Computed values

- Ca1 Ge2 Ni1 Rh1 (I4̄m2, #119): r2SCAN unscreened plasma energy of free electrons 4.34 eV, least unscreened plasma energy over polarisations 4.19 eV, lowest plasmon 15.65 eV, plasmonic quality −ε1/ε2 at 633 nm 0.18, sunlight absorbed by an opaque piece 44 %, daylight through a 10 nm film 38 %
- Ag1 Al4 Cu8 (Pmm2, #25): r2SCAN unscreened plasma energy of free electrons 5.70 eV, least unscreened plasma energy over polarisations 3.96 eV, lowest plasmon 14.83 eV, plasmonic quality −ε1/ε2 at 633 nm 0.51, sunlight absorbed by an opaque piece 29 %, daylight through a 10 nm film 22 %
- Mo1 Pd1 Pt6 (P4/mmm, #123): r2SCAN unscreened plasma energy of free electrons 4.48 eV, least unscreened plasma energy over polarisations 2.69 eV, plasmonic quality −ε1/ε2 at 633 nm 0.59, sunlight absorbed by an opaque piece 25 %, daylight through a 10 nm film 11 %, width of hyperbolic range 0.00 eV
- In3 Pd4 Sr2 (Cmce, #64): r2SCAN unscreened plasma energy of free electrons 3.67 eV, least unscreened plasma energy over polarisations 3.49 eV, lowest plasmon 11.34 eV, plasmonic quality −ε1/ε2 at 633 nm 0.71, sunlight absorbed by an opaque piece 34 %, daylight through a 10 nm film 39 %
- La2Pt6InB (R-3m): r2SCAN unscreened plasma energy of free electrons 2.05 eV, least unscreened plasma energy over polarisations 1.90 eV, lowest plasmon 12.32 eV, sunlight absorbed by an opaque piece 44 %, daylight through a 10 nm film 27 %, width of hyperbolic range 0.00 eV
- Pt6 Sb1 Y1 (P4/mmm, #123): r2SCAN unscreened plasma energy of free electrons 2.72 eV, lowest plasmon 13.26 eV, sunlight absorbed by an opaque piece 44 %, daylight through a 10 nm film 16 %, width of hyperbolic range 0.00 eV, mean interband ε2 from 800 to 2500 nm 32
- Fe1 Mn4 Rh5 (P4/mmm, #123): r2SCAN unscreened plasma energy of free electrons 4.78 eV, least unscreened plasma energy over polarisations 4.44 eV, lowest plasmon 8.91 eV, plasmonic quality −ε1/ε2 at 633 nm 0.06, sunlight absorbed by an opaque piece 40 %, daylight through a 10 nm film 21 %
- Al1 Ca1 Pt1 (Pnma, #62): r2SCAN unscreened plasma energy of free electrons 4.18 eV, least unscreened plasma energy over polarisations 3.01 eV, plasmonic quality −ε1/ε2 at 633 nm 0.50, sunlight absorbed by an opaque piece 38 %, daylight through a 10 nm film 35 %, mean interband ε2 from 800 to 2500 nm 36